Ge vacancy near the SiO2/Si0.75Ge0.25(001) interface (Si0.75Ge0.25 strained to Si), 7.7 Å into the Si0.75Ge0.25 from interface 1, at a site bonded to 1 Ge + 3 Si by DFT (r2SCAN) (remark: one site in one model; one charge is only metastable; the same calculation in HSE06 missed its lab check) → transition level above valence band of Si0.75Ge0.25 (+1/0) -0.15 eV
interstitial H near the interface of pseudomorphic Si on Si0.75Ge0.25(001), 8.2 Å into the Si0.75Ge0.25 from interface 1, bonded to 2 Si at charge +1, bonded to 1 Si at charge -1 by hybrid DFT (HSE06) (remark: one site in one model; this method missed its lab check) → transition level above valence band of Si0.75Ge0.25 (+1/-1) 0.53 eV, transition level below conduction band of Si0.75Ge0.25 (+1/-1) 0.48 eV, transition level above valence band of Si (+1/-1) 0.69 eV, transition level below conduction band of Si (+1/-1) 0.29 eV
S-decorated Si dangling bond with one back bond each to Ge, O and Si near the interface of the HfO2/SiO2 stack with Si0.75Ge0.25(001) coherently strained to Si, 0.6 Å into the Si0.75Ge0.25 from interface 1, the upper (001) face of Si0.75Ge0.25 against SiO2 by DFT (r2SCAN) (remark: one site in one model; a metastable level in HSE06; a lower structure may be missing; the same calculation in HSE06 missed its lab check) → transition level above valence band of Si0.75Ge0.25 (0/-1) 0.10 eV